Simulation summary

compound, case, functional, remark, result
bare Mo(110) slab, "O atom (bonded to C and Si) of intact adsorbed SiPh(OMe)3, areal coverage of 0.65 per square nanometer", PBEsol ΔSCF on r2SCAN+rVV10 geometries, "not checked against measurements; the hole is probably overscreened in this small cell; a charge-transfer final state, so the main line may lie higher", "core-level O 1s binding-energy shift (relative to O bonded to C and Si in gaseous SiPh(OMe)3, after adding the adsorbate-free surface's work function) 0.01 eV"
amorphous oxide of Ga and Zn in the atomic ratio 2:1, "O atom (neighbours Zn at 1.95 Å (which has 4 O), Ga at 2.02 Å (4 O), Zn at 2.05 Å (4 O), Zn at 2.12 Å (4 O); 3.97 Å from the defect) at an O vacancy (charge +2; the missing O was bonded to 3 Ga; nearest metals Ga at 2.5 Å, Ga at 3.3 Å, Zn at 3.3 Å, Zn at 3.4 Å and Ga at 3.5 Å)", r2SCAN ΔSCF, "not checked against measurements; a learned potential made the glass; includes a lasting rearrangement of the glass; without the cell's charged background, about 0.2 eV higher per unit of positive charge", O 1s core-level shift (CLS) from the mean O binding energy in the pristine film 0.16 eV
amorphous indium gallium zinc oxide with an atomic ratio of In:Ga:Zn = 2:1:2, O atom (of those within 4 Å) whose 1s level changes most at an O vacancy holding one H (charge -1; with two electrons trapped on metals), LAK ΔSCF on r2SCAN geometries, "not checked against measurements; a learned potential made the glass; without the cell's charged background, about 0.2 eV higher per unit of positive charge; most sites may ionize in a larger cell; some sites aren't minima in HSE06; some sites include a lasting rearrangement of the glass; most sites are probably less stable than at charge +1", average O 1s BE shift for the 3 sites with 1 In and 3 Zn nearest neighbors (vs. the O mean in the defect-free film) -0.56 eV
low-cristobalite SiO2(101) with surface Si–CH3 species at an areal density of 4.9 nm⁻², "O atom (in O4Ru; bonded to Ru, and to C of the surface) of reacted RuO4 (turned into CH3O4Ru (with CH3 from the slab, on Si)), areal coverage of 0.61 per square nanometer", r2SCAN ΔSCF on r2SCAN+rVV10 geometries, "not checked against measurements; other products may be lower; less sure, as electrons probably drifted into a level that the hole pulls down", O 1s binding energy minus that of O bonded to Ru in gaseous RuO4 -1.68 eV; final-state relaxation contribution to the O 1s chemical shift from oxygen bonded to ruthenium in the free RuO4 molecule -0.58 eV
amorphous InGaZn4O7 capped with amorphous HfO2, O atom (bonded to 1 H at 1.00 Å and 2 Hf at 2.07 to 2.21 Å; bonded to the added H; 2.2 Å into the amorphous HfO2 from the interface) at an O vacancy with added 2 H (charge +4; 1.8 Å into the amorphous HfO2 from the interface) in a stack, r2SCAN ΔSCF on HSE06 geometries, atoms' shifts narrowly missed their lab check; one small model of the interface; includes a wider rearrangement of the stack; the passivant doesn't stay bonded at the defect, O 1s core-level shift relative to the same atom in the defect-free structure 2.30 eV
amorphous indium gallium zinc oxide with an atomic ratio of In:Ga:Zn = 1:4:1, "O atom (neighbours Ga at 1.85 Å (which has 4 O), Ga at 2.01 Å (5 O), In at 2.04 Å (6 O)), pristine, quenched model 7", HSE06 ΔSCF on r2SCAN geometries, not checked against measurements; a learned potential made the glass, O 1s core-level shift (CLS) from the mean O binding energy in the pristine film -0.34 eV
cubic gallium arsenide, "arsenic-site oxygen neighboring a gallium-on-arsenic antisite defect, charge +1, atom: O with 3 Ga at 1.98 to 2.01 Å, part of the defect", r2SCAN ΔSCF, such values missed their lab check; the ground state's spin is unsure; one k-point can split like atoms by about 0.3 eV, O 1s XPS chemical shift vs. O on the As site (q = +1) -0.10 eV; initial-state contribution to the O 1s core-level shift relative to substitutional O on the As site in charge state +1 -0.17 eV; final-state relaxation contribution to the O 1s BE shift (reference: O on the As sublattice at charge +1) 0.07 eV
hydroxylated monoclinic HfO2 (-111) facet with 2.3 terminal OH and 2.3 μ-OH groups per nm², "O atom (bonded to C; O-C 1.14 Å; one of 2 alike) of intact adsorbed Cr(CO)6, areal coverage of 0.76 per square nanometer", r2SCAN ΔSCF on r2SCAN+rVV10 geometries, "not checked against measurements; a bond of the surface opens; less sure, as electrons probably drifted into a level that the hole pulls down", O 1s binding energy minus that of O bonded to C in gaseous Cr(CO)6 -1.44 eV; final-state relaxation contribution to the O 1s chemical shift from oxygen bonded to carbon in the free Cr(CO)6 molecule -0.99 eV
amorphous oxide of In and Zn in the atomic ratio 2:1, "O atom (neighbours In at 2.08 Å (which has 5 O), In at 2.23 Å (6 O), In at 2.24 Å (5 O), In at 2.28 Å (6 O)), pristine, quenched model 3", r2SCAN ΔSCF, not checked against measurements; a learned potential made the glass, O 1s core-level shift (CLS) from the mean O binding energy in the pristine film 0.00 eV
amorphous oxide of Ga and Zn in the atomic ratio 5:1, "O atom (neighbours Ga at 1.84 Å (which has 4 O), Ga at 1.94 Å (3 O), Ga at 1.98 Å (3 O); 2.49 Å from the defect) at an O vacancy with one H 2.0 Å away (charge -1; as H on metal; the missing O was bonded to 3 Ga; the metals nearest to the vacant site are Ga at 1.2 Å, Ga at 1.5 Å, Ga at 2.9 Å, Ga at 3.3 Å and Ga at 3.5 Å)", r2SCAN ΔSCF, "not checked against measurements; a learned potential made the glass; metals trap two of the electrons; includes a lasting rearrangement of the glass; without the cell's charged background, about 0.2 eV higher per unit of positive charge", O 1s core-level shift (CLS) from the mean O binding energy in the pristine film 0.09 eV
bare (001) surface of C54-TiSi2, "O atom (bonded to 2 Si and Ti of the surface) of reacted Mo(CO)6 (split into C6MoO5 (on Si and Ti) and O (on Si and Ti)), areal coverage of 0.64 per square nanometer", RPBE ΔSCF on r2SCAN+rVV10 geometries, "not checked against measurements; the thin slab distorts; the surface is metastable, as it has a lower form; other products may be lower", O 1s XPS chemical shift (work function of the adsorbate-free surface added) from O bound to C in gas-phase molybdenum hexacarbonyl -4.54 eV
amorphous oxide of In and Ga in the atomic ratio 1:1, "O atom (neighbours In at 2.04 Å (which has 6 O), In at 2.08 Å (7 O), In at 2.10 Å (3 O); 2.97 Å from the defect) at an O vacancy with one H 2.5 Å away (charge -1; as H on metal; the missing O was bonded to 3 In; the metals nearest to the vacant site are In at 1.6 Å, In at 1.9 Å, In at 2.2 Å, Ga at 3.2 Å and In at 3.5 Å)", HSE06 ΔSCF on r2SCAN geometries, "not checked against measurements; a learned potential made the glass; metals trap two of the electrons, and in HSE06 such forms are almost never as stable as charge +1; without the cell's charged background, about 0.2 eV higher per unit of positive charge", O 1s core-level shift (CLS) from the mean O binding energy in the pristine film -0.72 eV
amorphous Al2O3 on amorphous SiO2, O atom (bonded to 3 Al at 1.81 to 1.88 Å; 1.8 Å from the defect's centre; 3.6 Å into the amorphous Al2O3 from the interface) at an O vacancy (charge +2; 5.2 Å into the amorphous Al2O3 from the interface) in a stack, PBEsol ΔSCF on HSE06 geometries, atoms' shifts narrowly missed their lab check; one small model of the interface; includes a wider rearrangement of the stack, O 1s core-level shift relative to the same atom in the defect-free structure 0.88 eV; initial-state O 1s binding energy shift relative to the same atom in the defect-free structure 1.08 eV; contribution of final-state screening to the oxygen 1s XPS shift compared with the same atom without the defect -0.20 eV
amorphous indium gallium zinc oxide with an atomic ratio of In:Ga:Zn = 3:2:1, "O atom (neighbours In at 2.18 Å (which has 5 O), In at 2.26 Å (6 O), In at 2.28 Å (6 O), In at 2.32 Å (5 O); 2.53 Å from the defect) at an O vacancy (charge +2; the missing O was bonded to 4 In; nearest metals In at 2.3 Å, In at 2.4 Å, In at 2.6 Å, In at 2.7 Å and Ga at 3.3 Å)", HSE06 ΔSCF on r2SCAN geometries, "not checked against measurements; a learned potential made the glass; the structure isn't a minimum in HSE06; without the cell's charged background, about 0.2 eV higher per unit of positive charge", O 1s core-level shift (CLS) from the mean O binding energy in the pristine film -0.22 eV
amorphous Al2O3 bearing 7.2 OH groups per square nanometer, "O atom (bonded to C and Si) of intact adsorbed SiPh(OMe)3, areal coverage of 0.45 per square nanometer", HSE06 ΔSCF on r2SCAN+rVV10 geometries, "not checked against measurements; one small patch, and a learned potential made the glass; the surface is metastable, as it has a lower form", core-level O 1s binding-energy shift (relative to O bonded to C and Si in gaseous SiPh(OMe)3) 0.17 eV
rutile SnO2(110) hydroxylated to 4.7 terminal OH and 4.7 bridging OH per nm², "O atom (in C2F3O2; bonded to C, and to Sn of the surface) of the adsorbed product of the step OH* + CF3COOH → O2CCF3* + H2O, areal coverage of 0.78 per square nanometer", HSE06 ΔSCF on r2SCAN+rVV10 geometries, not checked against measurements; the product may have lower forms, O 1s binding energy minus that of O bonded to C in gaseous CF3COOH -1.91 eV
amorphous In-Ga oxide (In:Ga = 1:5), "O atom (neighbours Ga at 1.80 Å (which has 6 O), Ga at 1.82 Å (4 O)), defect-free, quenched sample 5", HSE06 ΔSCF on r2SCAN geometries, not checked against measurements; a learned potential made the glass, O 1s core-level shift (CLS) from the mean O binding energy in the pristine film -0.73 eV
4H-silicon carbide, "interstitial oxygen neighboring carbon-site chlorine, 4H polytype, charge -1, on the C site with 4 Si at 1.89 Å, atom: O with 3 Si at 1.69 to 1.95 Å, part of the defect", HSE06 ΔSCF on r2SCAN geometries, such values missed their lab check, O 1s XPS chemical shift vs. O on the C site (q = +2) -3.82 eV
amorphous In-Ga oxide (In:Ga = 2:1), "O atom (of a hydroxyl; neighbours Ga at 1.86 Å (which has 5 O), In at 2.16 Å (5 O); H at 1.026 Å; 1.03 Å from the defect) at interstitial H (charge +1; as a hydroxyl; nearest metals In at 2.3 Å, Ga at 2.4 Å, Ga at 2.7 Å, In at 3.0 Å and In at 3.2 Å)", LAK ΔSCF on r2SCAN geometries, "a learned potential made the glass; without the cell's charged background, about 0.2 eV higher per unit of positive charge", O 1s core-level shift (CLS) from the mean O binding energy in the pristine film 1.32 eV
SiO2 on polar-face GaN, O atom (bonded to 3 Ga at 1.91 to 1.95 Å; 0.3 Å from the defect's centre; 1.4 Å into the GaN from the interface at the Ga face (0001) of GaN) at an N vacancy (charge -1; 1.3 Å into the GaN from the interface at the Ga face (0001) of GaN) in a stack, PBEsol ΔSCF on HSE06 geometries, atoms' shifts narrowly missed their lab check; one small model of the interface; atoms move off their sites; includes this model's interface dipole, "O 1s CLS vs. mean BE inside defect-free a-SiO2 -1.03 eV; O 1s binding energy shift due to initial-state effects, relative to the line averaged over the interior of the amorphous SiO2 before the defect is introduced 0.89 eV; core-hole relaxation contribution to the O 1s chemical shift vs. the defect-free a-SiO2 interior average -1.92 eV"
amorphous SiO2 capped with amorphous HfO2, O atom (bonded to 4 Hf at 2.03 to 2.69 Å; 4.5 Å from the defect's centre; 5.3 Å into the amorphous HfO2 from the interface) at interstitial H (charge -1; 2.9 Å into the amorphous HfO2 from the interface) in a stack, HSE06 ΔSCF, atoms' shifts narrowly missed their lab check; one small model of the interface; includes a wider rearrangement of the stack, O 1s CLS vs. mean BE inside defect-free a-HfO2 -0.77 eV
amorphous In-Ga oxide (In:Ga = 3:1), "O atom (neighbours Ga at 1.92 Å (which has 4 O), Ga at 2.00 Å (5 O), In at 2.32 Å (6 O), In at 2.34 Å (6 O); 2.5 Å from the defect) at an O vacancy (charge +2; the missing O was bonded to 3 In and 1 Ga; nearest metals In at 2.0 Å, In at 2.0 Å, Ga at 2.2 Å, In at 2.6 Å and Ga at 3.7 Å)", r2SCAN ΔSCF, "not checked against measurements; a learned potential made the glass; without the cell's charged background, about 0.2 eV higher per unit of positive charge", O 1s core-level shift (CLS) from the mean O binding energy in the pristine film 0.54 eV
amorphous InGaZnO4 capped with amorphous HfO2, "added O atom (bonded to 1 Zn at 2.00 Å, 1 Hf at 2.07 Å and 1 In at 2.13 Å; 1.1 Å into the amorphous InGaZnO4 from the interface) at interstitial O (charge -2; 1.1 Å into the amorphous InGaZnO4 from the interface) in a stack", HSE06 ΔSCF, atoms' shifts narrowly missed their lab check; one small model of the interface; includes a wider rearrangement of the stack; atoms move off their sites, O 1s CLS vs. mean BE inside defect-free a-InGaZnO4 -1.61 eV
hydroxyl-covered hexagonal La2O3(0001) bearing 10.0 OH groups per square nanometer, "surface O atom (bonded to H and 2 La; accepting an H bond from O, donating an H bond to Cl; level with the adsorbate-free surface's top heavy atom) beside reacted SiHCl3 (split into Cl2HSi (on O) and Cl (on La)), areal coverage of 0.83 per square nanometer", HSE06 ΔSCF on r2SCAN+rVV10 geometries, "its lab check passed, but had no case like this; one of several forms of this termination; the surface is metastable, as it has a lower form; the substrate's O line converged slowly; other products may be lower; a little less sure, as it converged slowly", XPS chemical shift of O 1s from the substrate component 2.50 eV
Al2O3-on-GaN heterostructure with (0001) substrate orientation, O atom (bonded to 3 Al at 1.79 to 1.85 Å; 2.6 Å from the defect's centre; 1.1 Å into the amorphous Al2O3 from the interface at the N face (000-1) of GaN) at an N vacancy (charge +1; 0.9 Å into the GaN from the interface at the N face (000-1) of GaN) in a stack, PBEsol ΔSCF on HSE06 geometries, atoms' shifts narrowly missed their lab check; one small model of the interface; the glass has partly ordered, O 1s core-level shift relative to the same atom in the defect-free structure 0.80 eV; initial-state O 1s binding energy shift relative to the same atom in the defect-free structure 0.87 eV; contribution of final-state screening to the oxygen 1s XPS shift compared with the same atom without the defect -0.07 eV
amorphous indium gallium zinc oxide with an atomic ratio of In:Ga:Zn = 1:3:2, "O atom (neighbours Ga at 1.88 Å (which has 4 O), Zn at 1.99 Å (4 O), Zn at 2.08 Å (5 O), Zn at 2.20 Å (4 O); 2.79 Å from the defect) at an O vacancy (charge 0; the missing O was bonded to 2 In and 2 Zn; nearest metals Zn at 1.4 Å, In at 1.8 Å, Zn at 2.3 Å, In at 3.1 Å and Zn at 3.2 Å)", LAK ΔSCF on r2SCAN geometries, not checked against measurements; a learned potential made the glass, O 1s core-level shift (CLS) from the mean O binding energy in the pristine film 0.11 eV
amorphous Al2O3 on amorphous InGaZn4O7, O atom (bonded to 2 Al at 1.77 to 1.88 Å and 1 Ga at 1.85 Å; 4.7 Å from the defect's centre; 0.5 Å into the amorphous Al2O3 from the interface) at an O vacancy (charge 0; 1.4 Å into the amorphous InGaZn4O7 from the interface) in a stack, HSE06 ΔSCF, atoms' shifts narrowly missed their lab check; one small model of the interface, O 1s CLS vs. mean BE inside defect-free a-Al2O3 0.74 eV
monoclinic HfO2(010) between TiN(001) electrodes with 7.5 more O per nm², O atom (bonded to 2 Ti at 1.92 to 2.11 Å and 1 Hf at 2.07 Å; 2.9 Å from the defect's centre; 1.8 Å into the monoclinic HfO2(010) from the electrode's outer plane) at N on O's site (1.5 Å into the monoclinic HfO2(010) from the electrode's outer plane) in a stack, PBEsol ΔSCF on r2SCAN geometries, atoms' shifts narrowly missed their lab check; one small model of the interface; includes a wider rearrangement of the stack; the shift's zero is unsure by a few tenths of an eV, "O 1s binding energy minus its mean over atoms 3 to 5.5 Å from the metal in monoclinic HfO2(010) without the defect -1.11 eV; O 1s core-level shift in the initial-state approximation, referenced to the average over sites 3–5.5 Å from the metal in defect-free m-HfO2(010) -0.23 eV; final-state relaxation contribution to the O 1s binding energy shift relative to the average for atoms 3 to 5.5 Å from the metal in pristine monoclinic HfO2(010) -0.88 eV"
non-crystalline InGaZnO4 formed by cooling at 3 kelvin per picosecond, "O atom (neighbours Ga at 1.78 Å (which has 4 O), Zn at 1.98 Å (4 O), In at 2.08 Å (6 O); 3.25 Å from the defect) at an O vacancy with one H 3.4 Å away (charge -1; as H on metal; the missing O was bonded to 2 Ga and 2 Zn; the metals nearest to the vacant site are Zn at 1.3 Å, Zn at 1.6 Å, Ga at 2.3 Å, In at 2.8 Å and Ga at 3.2 Å)", LAK ΔSCF on r2SCAN geometries, "not checked against measurements; a learned potential made the glass; it may ionize in a larger cell; metals trap two of the electrons, and in HSE06 such forms are almost never as stable as charge +1; without the cell's charged background, about 0.2 eV higher per unit of positive charge", O 1s core-level shift (CLS) from the mean O binding energy in the pristine film -0.53 eV
(100)-oriented orthorhombic Hf0.5Zr0.5O2 on amorphous SiO2, "O atom (bonded to 1 Si at 1.62 Å, 1 Hf at 2.10 Å and 1 Zr at 2.42 Å; 3.1 Å from the defect's centre; at the interface) at an O vacancy with added 2 H (charge 0; 0.9 Å into the orthorhombic Hf0.5Zr0.5O2 from the interface) in a stack", HSE06 ΔSCF, atoms' shifts narrowly missed their lab check; one small model of the interface; the alloy is an ordered stand-in, O 1s core-level shift relative to the same atom in the defect-free structure -0.29 eV
amorphous In-Ga-Zn oxide (In:Ga:Zn = 3:1:1), "O atom (neighbours Ga at 1.88 Å (which has 4 O), In at 2.16 Å (5 O), In at 2.19 Å (3 O), In at 2.40 Å (6 O); 2.51 Å from the defect) at an O vacancy holding two H (charge 0; as two H on metals; the missing O was bonded to 2 In and 1 Ga; nearest metals In at 1.8 Å, Ga at 2.0 Å, In at 2.9 Å, Zn at 3.1 Å and In at 3.3 Å)", HSE06 ΔSCF on r2SCAN geometries, not checked against measurements; a learned potential made the glass; includes a lasting rearrangement of the glass, O 1s core-level shift (CLS) from the mean O binding energy in the pristine film 0.82 eV
bare β-Si3N4 (0001) surface, "O atom (bonded to H and C, and to Si of the surface; donating an H bond to O) of intact adsorbed hexafluoroacetylacetone (enol), areal coverage of 0.67 per square nanometer", r2SCAN ΔSCF on r2SCAN+rVV10 geometries, "not checked against measurements; the surface is metastable, as it has a lower form; at best metastable, as a reacted form is lower", O 1s XPS chemical shift vs. O bonded to H and C in gaseous hexafluoroacetylacetone -0.39 eV; initial-state part of the O 1s shift (relative to O bonded to H and C in gaseous Hhfac) 1.19 eV; final-state (screening) part of the O 1s shift (relative to O bonded to H and C in gaseous Hhfac) -1.58 eV